| Crystal | Space group | Case | Method | Remark | Result | measured |
|---|---|---|---|---|---|---|
| Ga2SSeTe | Cm | Cl substituting for Se, 1 in 6 | PBEsol | - | computed largest eigenvalue gap in the neighborhood of the Fermi level 0.525 eV; computed E_gap (HOMO-LUMO) 0.000 eV | - |
| GaAl5P3As3 | Pmm2 | neutral vacant P site (site 2 of 3), 24 atoms/cell | r2SCAN | - | computed largest eigenvalue gap in the neighborhood of the Fermi level 0.865 eV; computed E_gap (HOMO-LUMO) 0.000 eV | - |
| Ba4N2HBr | R-3m | neutral vacant Ba site (3-fold site), 32 atoms/cell | GW (G0W0 from r2SCAN) | doubtful | computed largest eigenvalue gap in the neighborhood of the Fermi level 1.097 eV; computed E_gap (HOMO-LUMO) 1.097 eV | - |
| InGa3Al2P6 | C2 | neutral In interstitial, 36-atom cell | LDA | - | computed largest eigenvalue gap in the neighborhood of the Fermi level 0.932 eV; computed E_gap (HOMO-LUMO) 0.000 eV | - |
| Ga8NP7 | R3 | - | HSE06 | - | computed largest eigenvalue gap in the neighborhood of the Fermi level 0.500 eV; computed E_gap (HOMO-LUMO) 0.500 eV | - |
| Cs3PoSe | P-6 | Sb on the Po site (site 2 of 2), 1 out of 6 | PBE0 | doubtful | computed largest eigenvalue gap in the neighborhood of the Fermi level 1.717 eV | - |
| ordered Cd0.5Hg0.25Zn0.25Se | Amm2 | neutral vacant Se site (next to 2 Cd and 2 Zn), 32 atoms/cell | GW (G0W0 from r2SCAN) | - | computed largest eigenvalue gap in the neighborhood of the Fermi level 1.215 eV; computed E_gap (HOMO-LUMO) 1.215 eV | - |
| Ca2Zn2P3 | P-1 | As on the P site (next to 3 Ca and 4 Zn), 1 out of 12 | HSE06 | - | computed largest eigenvalue gap in the neighborhood of the Fermi level 1.030 eV; computed E_gap (HOMO-LUMO) 1.030 eV | - |
| ZrTi2SnS8 | P2/m | Ga on the Sn site, 1 out of 4 | HSE06+D3(BJ) | - | computed largest eigenvalue gap in the neighborhood of the Fermi level 0.859 eV; computed E_gap (HOMO-LUMO) 0.000 eV | - |
| ordered In0.75Al0.25P0.5As0.5 | C2 | - | HSE06 | - | computed largest eigenvalue gap in the neighborhood of the Fermi level 1.472 eV; computed E_gap (HOMO-LUMO) 1.472 eV | - |
| KInCl3 | R-3 | Ga on the In site (site 2 of 2), 1 out of 8 | OFR2 | - | computed largest eigenvalue gap in the neighborhood of the Fermi level 2.264 eV; computed E_gap (HOMO-LUMO) 2.264 eV | - |
| MgO | - | vanadium on the Mg site, 1 out of 27 | HSE06 | - | computed largest eigenvalue gap in the neighborhood of the Fermi level 3.273 eV; computed E_gap (HOMO-LUMO) 3.273 eV; total spin magnetic moment of the cell 3 μ_B; maximum atom-resolved spin moment 2.383 μ_B | undoped MgO (rock-salt, Fm-3m): band gap 8.0 eV (approximate value) |
| BaSc2O4 | Cmcm | F on the O site (next to 3 Sc), 1 out of 24 | HSE06 | - | computed largest eigenvalue gap in the neighborhood of the Fermi level 3.933 eV; computed E_gap (HOMO-LUMO) 0.000 eV | - |
| pyrite-type SiN2 | - | Ru on the Si site, 1 out of 16 | PBEsol+SOC | doubtful: the moment doesn't fit the electron count, so bands are partly filled on this k-mesh | computed largest eigenvalue gap in the neighborhood of the Fermi level 3.401 eV; computed E_gap (HOMO-LUMO) 0.000 eV | - |
| AlBAs2 | P1 | - | HSE06 | - | computed largest eigenvalue gap in the neighborhood of the Fermi level 1.315 eV; computed E_gap (HOMO-LUMO) 1.315 eV | - |
| ferroelectric LiNbO3 | R3c | Bi substituting for Li, 1 in 8 | r2SCAN+rVV10 | doubtful: the moment doesn't fit the electron count, so bands are partly filled on this k-mesh | computed largest eigenvalue gap in the neighborhood of the Fermi level 2.631 eV; computed E_gap (HOMO-LUMO) 0.000 eV | undoped LiNbO3 (ferroelectric, R3c): optical gap 3.78 eV (direct, optical absorption) |